First-principles data

| Crystal | Space group | System | Theory | Remark | Result |
|---|---|---|---|---|---|
| gas-phase ion-pair formation e⁻ + Ge(OH)(acac) → Ge(OH)⁺ + acac⁻ + e⁻ | - | acac: acetylacetonato | PBE0-D3(BJ)//ωB97X-D3(BJ) | not checked against measurements | thermodynamic threshold energy at 0 K 8.23 eV |
| bare Ru(0001) | - | reaction HfCp(NMe2)3 → Hf(C5H5)(NMe2)2* + NMe2* (HfCp(NMe2)3 = (cyclopentadienyl)tris(dimethylamido)hafnium) at a full inhibitor layer of 1-hexyne (bound by BuCCH → C6H9* + ½ H2; 6.3 per nm²), 1.57 nm² cell, gas at 10 Pa | transition-state theory on rev-vdW-DF2//r2SCAN+rVV10 | not checked against measurements; a surface atom is drawn up, over an unknown barrier; from a constrained structure, not a true saddle; with estimated vibrations | log10 of the rate constant from the adsorbed state in s⁻¹ at 250 °C -84.8 |
| the gas-phase ion-pair formation e⁻ + CdF2 → CdF⁺ + F⁻ + e⁻ | - | - | PBE0-D3(BJ)//ωB97X-D3(BJ) | not checked against measurements | thermodynamic threshold energy at 0 K 10.13 eV |
| amorphous 2:1:1 indium-gallium-zinc oxide | - | O atom (bonded to 2 In, 1 Ga and 1 Zn; 2.51 Å from the defect) at an O vacancy (charge 0; the missing O was bonded to 2 Ga and 1 Zn; nearest metals Ga at 1.4 Å, Ga at 1.5 Å, Zn at 2.1 Å, Ga at 2.8 Å and Ga at 3.7 Å) | r2SCAN meta-GGA | not checked against measurements; a learned potential made the glass; with the core hole its sign may differ | ΔE_B(O 1s, initial state) with respect to the pristine-film O average 0.34 eV; initial-state contribution to the O 1s binding energy shift, referenced to the same atom with no defect present 0.08 eV |
| COF2 adsorbed on α-cristobalite SiO2(101) with 4.9 single silanols per nm² | - | coverage 0.61 per nm², intact | r2SCAN+rVV10 | at best metastable, as a reacted form is lower in r2SCAN+rVV10 | net atoms-in-molecules (Bader) charge on the adsorbate 0.00 e; vacuum energy level shift on adsorption -0.21 eV |
| the aqueous cleavage of the Si-C bond of Si(OSiH3)3-CH3 (a cluster model of a low-k organosilicate) by acid hydrolysis with H3O⁺ | - | 3 further explicit waters, etchant at 1 mol/L, direct path with no adduct | LC-ωPBE-D3(BJ)/SMD//B3LYP-D4 | this method missed its lab check; probably too high, as the hydronium must stay beside the bond | ΔG‡ at 25 °C (maximum rise in G from the reactants or any prior minimum) 201.2 kJ mol⁻¹; log10 of the Eyring rate constant per bond (s⁻¹) at 25 °C and 1 M etchant -22.5 |
| HN(CH₃)₂ on Al-terminated RuAl(100) | - | - | rev-vdW-DF2 | - | smallest bond length between N of the adsorbate and Al of the surface 2.14 Å; length of the C–N bond in the adsorbed state 1.48 Å |
| disilicon dinitride oxide | Cmc2₁ | nitrogen-on-oxygen antisite complexed with a nitrogen-on-oxygen antisite, charge 0 | r2SCAN meta-GGA | - | Bader charge of one N atom 0.2 Å from the defect center -1.52 e; Bader charge of one N atom 1.4 Å from the defect center -1.55 e; average partial charge from Bader analysis of 2 silicon atoms 1.8 Å away from the defect center 3.08 e; average partial charge from Bader analysis of 2 nitrogen atoms 2.5 Å away from the defect center -2.31 e; average partial charge from Bader analysis of 2 silicon atoms 2.6 Å away from the defect center 3.07 e; average partial charge from Bader analysis of 2 nitrogen atoms 2.8 Å away from the defect center -2.31 e |
| OH-terminated m-HfO₂(-111) (terminal OH: 2.3 nm⁻², bridging OH: 2.3 nm⁻²) | - | Si atom (bonded to 4 Cl, and to O of the surface) of intact adsorbed SiCl4, coverage 0.76 per nm² | r2SCAN ΔSCF on r2SCAN+rVV10 geometries | not checked against measurements; at best metastable, as a reacted form is lower | ΔBE(Si 2p3/2) vs. gas-phase SiCl₄ (reference Si bonded to 4 Cl) -1.34 eV; initial-state contribution to the Si 2p3/2 core-level shift relative to Si bonded to 4 Cl in gas-phase SiCl₄ -0.11 eV; electronic relaxation part of the silicon 2p3/2 XPS shift, referenced to Si attached to 4 Cl in SiCl₄ vapour -1.23 eV |
| RhCl adsorbed on Rh(111) precovered with 6.0 Cl per nm² | - | 1.01 nm² cell | rev-vdW-DF2 | this method missed its lab check on clean surfaces; an adsorbed state may be short-lived | ΔE_f (vs. Rh(s), HCl(g), H₂(g)) 1.02 eV; change in E_ads with respect to the pristine surface (positive = less strongly bound) 0.78 eV |
| bare amorphous Al₂O₃ surface | - | bis(ethylcyclopentadienyl)ruthenium adsorbed, 1.11 nm² cell | r2SCAN+rVV10 | includes a rearrangement of the surface; one patch of a glass that a learned potential made | adsorption energy of the intact molecule, negative when bound -1.63 eV |
| amorphous 4:1:1 indium-gallium-zinc oxide | - | In atom (bonded to 5 O; 3.74 Å from the defect) at an O vacancy (charge 0; the missing O was bonded to 3 In; nearest metals In at 1.5 Å, In at 1.9 Å, In at 2.9 Å, In at 3.5 Å and In at 3.7 Å) | r2SCAN meta-GGA | not checked against measurements; a learned potential made the glass; the structure isn't a minimum in HSE06; with the core hole its sign may differ | ΔE_B(In 1s, initial state) with respect to the pristine-film In average -0.41 eV; initial-state contribution to the In 1s binding energy shift, referenced to the same atom with no defect present -0.04 eV |
| bixbyite indium(III) oxide | Ia-3 | copper-for-indium substitution, in its lowest form at each charge | HSEsol | the supercell may bias an open shell's anisotropy; not checked against measurements | lowest eigenvalue of the elastic dipole tensor in charge state 0 (positive for lattice expansion) -10.4 eV; second-largest principal component of the elastic dipole tensor for charge state 0 (positive if the defect expands the lattice) -10.4 eV; maximum eigenvalue of the elastic dipole tensor P_ij for q = 0 (positive = expansive) -8.6 eV |
| gas-phase dissociative electron attachment e⁻ + Ru(EtCp)Me(CO) → Ru(EtCp)(CO)⁻ + CH3 | - | - | ωB97M-V//ωB97X-D3(BJ) | not checked against measurements | thermodynamic threshold energy at 0 K 1.46 eV |
| a-InGaZnO₄ | - | O atom (bonded to 1 Ga and 2 Zn; 3.34 Å from the defect) at an O vacancy (charge +2; the missing O was bonded to 1 Ga and 2 Zn; nearest metals Zn at 2.3 Å, Zn at 3.0 Å, Ga at 3.4 Å, Zn at 3.5 Å and Ga at 3.6 Å) | r2SCAN meta-GGA | not checked against measurements; a learned potential made the glass; includes a lasting rearrangement of the glass; without the cell's charged background, about 0.2 eV higher per unit of positive charge; with the core hole its sign may differ | ΔE_B(O 1s, initial state) with respect to the pristine-film O average -0.26 eV; initial-state contribution to the O 1s binding energy shift, referenced to the same atom with no defect present -0.28 eV |
| gaseous SiH2F⁺ | - | singlet, cation of: fluorosilyl radical | ωB97X-D3(BJ) | - | harmonic wave number ν̃ of vibration 1 of 6 in order of increasing energy 685 cm-1; harmonic wave number ν̃ of vibration 2 of 6 in order of increasing energy 748 cm-1; harmonic wave number ν̃ of vibration 3 of 6 in order of increasing energy 929 cm-1; harmonic wave number ν̃ of vibration 4 of 6 in order of increasing energy 1056 cm-1; harmonic wave number ν̃ of vibration 5 of 6 in order of increasing energy 2335 cm-1; harmonic wave number ν̃ of vibration 6 of 6 in order of increasing energy 2402 cm-1 |